Computed values

wurtzite aluminum nitride, pair made of Ge replacing Al and a N monovacancy, charge -1, spin 1/2, about Cs symmetry, nucleus: N with 4 Al at 1.89 to 1.98 Å, 1.98 Å from the atom with the most spin, mean of 2 alike by r2SCAN on HSE06 geometries (remark: this charge is never the stable one) => ¹⁴N quadrupole coupling constant e²qQ/h 0.46 MHz, spin density integrated over the atom's Voronoi cell 0.036 electrons